Calculated properties

LDA + Kubo-Greenwood on PBEsol geometries run on structurally amorphous Ru36Ta54N10, prepared by melt quenching, static atoms (remark: the same calculation in r2SCAN missed its lab check on glasses; a learned potential made the glass) finished: residual resistivity ρ_0 = 153 μΩ cm
DFT-r2SCAN run on a-In–Ga–Zn–O with cation ratio In:Ga:Zn = 2:1:3, O atom (bonded to 1 In, 1 Ga and 2 Zn; 2.98 Å from the defect) at an O vacancy (charge +2; the missing O was bonded to 3 In and 1 Zn; nearest metals In at 2.2 Å, Zn at 2.4 Å, In at 2.4 Å, In at 2.5 Å and Zn at 2.8 Å) (remark: not checked against measurements; a learned potential made the glass; without the cell's charged background, about 0.2 eV higher per unit of positive charge; with the core hole its sign may differ) finished: initial-state chemical shift of the O 1s binding energy from its mean in the defect-free film = 0.73 eV, initial-state oxygen 1s core-electron binding energy minus that of the same atom without the defect = 0.01 eV
r²SCAN on r²SCAN+rVV10 geometries run on bare (010) β-Ga2O3, C atom (in C4H12N2Si; bonded to 3 H and N; C-N 1.50 Å) of reacted SiH(NMe2)3 (split into C4H12N2Si (on Ga and O), H (on Ga) and C2H6N (on Ga)), 0.73 nm⁻² coverage (remark: the surface is metastable, as it has a lower form; other products may be lower) finished: ground-state QTAIM charge of C = 0.30 e, QTAIM charge of C in the presence of the core hole, including the hole's charge = -0.82 e, screening electrons gained by the adsorbate with the core hole (Bader count, which overstates charge transfer) = 0.16
rev-vdW-DF2 run on Ag substituting for Al at the coincidence interface of Al-terminated θ-CuAl2(001) with two sheets of graphene, one solute atom in 1.08 nm², cells matched 3:20 at the surfaces, in-plane twist 15°, graphene strains 3.5% and -0.4% (remark: the same calculation in r2SCAN missed its lab check; an idealized interface, with no sites tried inside the graphene) finished: change in ideal work of separation per segregant atom, Rice-Wang thermodynamic model, segregant on the CuAl2 fracture surface (negative if embrittling) = -0.02 eV
optB88-vdW//rev-vdW-DF2 run on the reaction Ru(C6H6)(tmm)* → Ru(C6H6)* + tmm* on Ru(0001) precovered with 10.1 H per nm², 1.59 nm² cell, tmm: trimethylenemethane (remark: the same calculation in rev-vdW-DF2 missed its lab check on clean surfaces' barriers; the barrier may be too high, as the path starts above the reactants' lowest state; the search may have missed a lower arrangement of the layer; the path may rise further; only an estimate, as no saddle converged) finished: activation energy from the adsorbed reactant = 0.70 eV
harmonic transition-state theory on optB88-vdW//rev-vdW-DF2 run on Rh(hfac)(ads) + O(ads) → Rh(CF3C(O)CC(CF3)O)(ads) + OH(ads) on Rh(100), hfac: hexafluoroacetylacetonate (remark: the same calculation in rev-vdW-DF2 missed its lab check on barriers; a bond is so stretched that an adsorbate may be little more than its pieces; the barrier may be too low, as DFT didn't follow the whole path) finished: log10 of the forward reaction rate per site in s⁻¹ at unit coverages and 200 °C = 0.1, log10 of the forward reaction rate per site in s⁻¹ at unit coverages and 300 °C = 2.3, log10 of the forward reaction rate per site in s⁻¹ at unit coverages and 400 °C = 3.8
rev-vdW-DF2 run on clean AlN(10-10) surface, ordered monolayer of the phosphonic acid C4H11O3P (R-PO(OH)2 → RPO3H* + H*, R = butyl, H* on a surface anion), 4.32 molecules per square nanometre, with 2 in the computational cell (remark: protons moved, so the layer isn't quite the equation's product; the molecules pull a cation off the surface, and may etch it) finished: number of gauche dihedrals in the tail chains = 0 per cell, average number of bonds anchoring the adsorbate to the surface = 3 per molecule, average O–Al bond length (molecule–surface) = 1.84 Å
r²SCAN on HSE06 geometries run on monoclinic ZrO2 [P21/c], La on Zr's site next to Nb on Zr's site, charge +1, spin 1/2, about C1 symmetry, nucleus: Zr with 7 O at 2.03 to 2.51 Å, 2.51 Å from the atom with the most spin (remark: a lower, rearranged state exists; the isotropic part lacks core polarization; in a test radical the isotropic part was over 25% off the all-electron value) finished: ⁹¹Zr anisotropic hyperfine coupling constant b (A∥ = a + 2b) = 0.70 MHz
LAK with a full core hole on r²SCAN geometries run on amorphous In-Ga oxide (In:Ga = 3:1), O atom (neighbours Ga at 1.92 Å (which has 4 O), Ga at 2.00 Å (5 O), In at 2.32 Å (6 O), In at 2.34 Å (6 O); 2.5 Å from the defect) at an O vacancy (charge +2; the missing O was bonded to 3 In and 1 Ga; nearest metals In at 2.0 Å, In at 2.0 Å, Ga at 2.2 Å, In at 2.6 Å and Ga at 3.7 Å), 1 eV broadening, energy scale calibrated to ZnO's measured peak (remark: not checked against measurements; a learned potential made the glass) finished: O K-edge XANES peak height (absolute cross section, peak 1 of 2) = 1.20 Mb, O K-edge absorption cross section at the 2nd of 2 peaks = 0.75 Mb
BEEF-vdW on rev-vdW-DF2 geometries run on clean Ni(111), ordered monolayer of the phosphonic acid C11H25O4P (R-PO(OH)2 → RPO3H* + ½ H2, R = 11-hydroxyundecyl), 3.21 molecules per square nanometre, with 1 in the computational cell (remark: not checked against measurements) finished: energy change per molecule on reaction of the gas with the uncoated surface (negative if energy is released) = -1.81 eV, Φ_bare = 5.28 eV
BEEF-vdW on rev-vdW-DF2 geometries run on clean rutile SnO2(110), ordered monolayer of the thiol C11H24OS (R-SH → RS* + H*, R = 11-hydroxyundecyl, H* on a surface anion) (remark: this kind of calculation missed its lab check; sensitive to the slab's thickness) finished: grafting density σ with minimum energy per molecule (σ = 2.33, 3.11 or 4.66) = 2.33 molecules/nm²
HSE06 on r²SCAN geometries run on a-In–Ga–Zn–O with cation ratio In:Ga:Zn = 5:1:6, O atom (bonded to 1 In and 3 Zn; 3.38 Å from the defect) at an O vacancy (charge +2; the missing O was bonded to 1 In and 2 Zn; nearest metals In at 2.2 Å, Zn at 2.7 Å, Zn at 2.8 Å, Zn at 2.8 Å and Zn at 3.0 Å) (remark: such values missed their lab check; a learned potential made the glass; includes a lasting rearrangement of the glass) finished: NQCC C_Q for ¹⁷O = 2.14 MHz
DFT-HSE06 run on Si vacancy near the SiO2/4H-SiC(1-100) interface, 4H-SiC region, 5.6 Å from interface no. 2, 4 C in the site's first coordination shell (remark: one site in one model; this method missed its lab check) finished: isotropic C-13 HFC of the atom with the most spin, q = -2 = 67.2 MHz
DFT-r2SCAN run on m-hafnium oxide, Sn_Hf-Li_i, spin-polarized, total moment 0 μB at charge state +1 and 1 μB at charge state 0 (remark: one charge is never the lowest (negative U); from an extrapolated curve; such values missed their lab check) finished: reorganization energy in charge state 0, from the optimized geometry of charge state +1 = 1.01 eV, HR factor, q = 0, starting at the q = +1 geometry = 22
RPBE//r²SCAN+rVV10 run on Nb(110) surface carrying 1.1 adsorbed nitrogen atoms per nm², with no termination before adsorption, removal of one surface atom as Nb(g), 0.92 nm² supercell (remark: not checked against measurements; an upper bound) finished: minimum removal energy over the sites sampled, any ligands coming from the surface = 7.93 eV
a mean-field microkinetic model on rev-vdW-DF2 (worse than guessing on published processes) run on thermally activated (plasma-free) ALD of TiN on TiN(100) exposing both N and Ti, half-cycles in the order Ti(C6H6)2, (CH3)3CNH2, doses: 10 Pa for 2 s then 100 Pa for 10 s, with 5 s purges (remark: this model missed its lab check; the model lacks some of a nitride's states, so a lack of growth may be false; growth from the precursor alone may be false; the model has no sink for the precursor's carbon, so any that stays limits growth; self-limited growth) finished: net N deposition per ALD cycle at 400 °C = 0.23 atoms/nm², net Ti deposition per ALD cycle at 400 °C = 0.26 atoms/nm²
DFT-HSE06 run on N dangling bond + H, backed by two Si, near the interface of Si3N4 on polar GaN faces, 2.7 Å into amorphous Si3N4 from interface 1 (Ga face, (0001), of GaN) (remark: one site in one model; a lower structure may be missing; a form with H as a separate proton is probably lower; not checked against measurements) finished: E_b (>0 bound) vs. interstitial H at 1.8 Å in a-Si3N4, E_F = E_VBM(GaN) = -1.49 eV
r²SCAN+rVV10 on rescaled rev-vdW-DF2 geometries run on F penetration into Ti5Si3(0001) (Si/Ti termination), adsorbed fluorine at 10.4 atoms per nm² (5 per cell), only the most loosely bound atom leaving the adlayer, from its most favorable surface site to its most favorable site at most 2.15 Å below the surface (remark: not checked against measurements; the slab may have a lower magnetic state; metastable, as a structure with one of the layer's atoms under the surface lies lower) finished: effective barrier for the overall process, ZPE not included = 1.20 eV
r²SCAN on HSE06 geometries run on zinc-blende GaAs [F-43m], Zn on Ga's site next to a vacancy of As, charge -1, spin 1/2, about Cs symmetry, nucleus: Ga with 4 As at 2.45 to 2.46 Å, 4.14 Å from the atom with the most spin, mean of 2 alike (remark: this charge is never the stable one; the isotropic part lacks core polarization; in a test radical the isotropic part was over 25% off the all-electron value) finished: gallium-69 contact hyperfine constant = 148 MHz, axial hyperfine coupling constant b of ⁶⁹Ga (with A∥ = a + 2b) = 6.51 MHz
RPBE//rev-vdW-DF2 run on reaction Si3H8* + Br* → SiH3SiH2SiH2* + HBr* on Si-terminated tetragonal MoSi2(112) precovered with 6.5 Br per nm², supercell area of 1.24 nm² (remark: the surface itself rearranges; the layer has a lower arrangement that the search missed; the barrier may be too high, as the path starts above the reactants' lowest state; the layer rearranges into a higher form than its reference, and a lower one may exist) finished: E_TS − E_IS, with the reactants adsorbed separately as the initial state = 3.01 eV
r²SCAN+rVV10 run on otherwise H-covered Ge(110), reaction PH2* + H* → PH* + H2(g) (elimination from an adsorbed fragment; the group's H leaves with the other site's H) at two bonded surface atoms (Ge-PH2 and Ge-H), 1.36 nm² cell (remark: the path's product lies well above the lowest) finished: zero-point correction to ΔE_rxn, to the separated products = -0.18 eV
DFT-r2SCAN run on 3C-gallium phosphide, Pd_Ga defect, spin-polarized, total moment 2 μB at charge state -1 and 1 μB at charge state -2 (remark: the spin is unsure) finished: ΔQ (-1/-2) = 2.18 amu^½ Å, ΔR_max between charge states -1 and -2 = 0.09 Å
r²SCAN-D4/SMD//B3LYP-D4 run on the aqueous oxidation of the Si-Sn bond of SiH2(OH)-SnH3 (a cluster model of SiGeSn) by H2O2, 3 further explicit waters, etchant at 1 mol/L, multistep oxidation (remark: this method missed its lab check) finished: largest free energy barrier at 25 °C measured from the reactants or any preceding minimum = 56.4 kJ/mol, base-10 logarithm of the per-bond Eyring rate in s⁻¹ at 25 °C and an etchant concentration of 1 mol L⁻¹ = 2.9
DFT-PBEsol run on diffusion of the pair of substitutional Ru and a vacancy on Al sites along the Σ3 (112)[1-10] symmetric tilt grain boundary in CsCl-type IrAl (remark: not checked against measurements; the defect's lowest form includes an antisite, and might come apart; a path might leave an antisite behind; not relaxed in its magnetic state; may depend on the cell's width) finished: migration activation energy E_a,m parallel to [11-1] = 3.58 eV, lowest activation energy for migration along the boundary minus that in the bulk = -1.37 eV, migration barrier in the easiest direction minus the bulk's, plus the segregation energy = -1.92 eV
PBEsol on HSE06 geometries run on InGaZnO4 (IGZO) [P2/m, monoclinic], Mg_Zn-W_In, Ga and Zn ordered in rows, charge +2, spin 1/2, on the In site with 6 O at a mean 2.19 Å, about C1 symmetry, nucleus: O with 1 W at 2.01 Å, 1 Zn at 2.06 Å and 2 In at 2.22 to 2.24 Å, 2.01 Å from the atom with the most spin, the higher in isotropic coupling's size of 2 such (remark: sensitive to the k-mesh) finished: isotropic hyperfine parameter a for ¹⁷O = -10.5 MHz, anisotropic ¹⁷O hyperfine coupling constant b (A∥ = a + 2b) = -4.01 MHz, ¹⁷O quadrupolar coupling constant C_Q = -0.57 MHz, net unpaired spin inside the atomic Voronoi polyhedron = 0.040 electrons
DFT (LDA) run on Sc-substituted Pbca ZrO2 (6.25% of cation sites) carrying both compensating (1.56%) and uncompensated (3.12%) vacancies on the O sublattice, fully relaxed, single Zr30Sc2O61 SQS (remark: not checked against measurements) finished: total energy relative to the ferroelectric orthorhombic phase (Pca21) = -11.7 meV per formula unit
HSE06 ΔSCF on r²SCAN geometries run on amorphous ternary oxide containing gallium and zinc in a mole ratio of 1 to 1, Ga atom (neighbours O at 1.80, 1.88, 1.88 and 1.88 Å; nearest metal Zn at 2.96 Å), no defects, quench #7 (remark: not checked against measurements; a learned potential made the glass) finished: Ga 2p core-level binding energy shift relative to the Ga average in the defect-free film = -0.14 eV
LAK on r²SCAN geometries run on a-In–Ga–Zn–O with cation ratio In:Ga:Zn = 4:1:1, O atom (bonded to 1 In and 2 Zn; 2.96 Å from the defect) at an O vacancy holding one H (charge -1; as H on metal; the missing O was bonded to 3 In and 1 Zn; nearest metals In at 1.9 Å, Zn at 2.2 Å, In at 2.3 Å, In at 2.5 Å and Ga at 3.2 Å) (remark: such values missed their lab check; a learned potential made the glass; it may ionize in a larger cell; metals trap two of the electrons, and in HSE06 such forms are almost never as stable as charge +1) finished: NQCC C_Q for ¹⁷O = 4.14 MHz
ωB97M-V/SMD//B3LYP-D4 run on aqueous oxidation of the Si-H bond of Si-H on the dimer of a nine-atom cage cut from Si(100) and capped with H (a cluster model of silicon) by H2O2 with HCl, 3 extra explicit H2O, preassociated etchant at 1 mol/L, concerted oxidation (remark: this method missed its lab check) finished: Gibbs free energy of the reactant complex relative to the separated reactants at 25 °C = 23.8 kJ/mol, G(product complex) − G(separated reactants) at 25 °C = -391.6 kJ/mol
binary-encounter-Bethe (BEB) theory on G0W0 levels//ωB97X-D3(BJ) run on gaseous SiH3(NCO), name: (isocyanato)silane (remark: not checked against measurements) finished: electron-impact TICS at 12 eV = 0.0882 Å², electron-impact TICS at 15 eV = 0.766 Å², electron-impact TICS at 20 eV = 2.59 Å², electron-impact TICS at 30 eV = 5.50 Å², electron-impact TICS at 50 eV = 7.98 Å², electron-impact TICS at 70 eV = 8.61 Å²
DFT-r2SCAN run on B2 ruthenium aluminide, S_Ru defect (remark: not checked against measurements) finished: V_rel = 5.3 Å^3, slope of the defect formation energy versus biaxial strain in the (001) plane (tensile positive) = -79 meV/%, formation energy change per unit tensile strain under [100] uniaxial stress = -27 meV/%
DD-PBE0 on HSE06 geometries run on bixbyite In2O3 [Ia-3], N on O's site next to N on O's site, charge +2, spin 1, about C2 symmetry, nucleus: In with 6 O at 2.12 to 2.23 Å, 4.83 Å from the atom with the most spin, mean of 2 alike (remark: the sign means little, as η is near 1) finished: NQCC of ¹¹⁵In = -105 MHz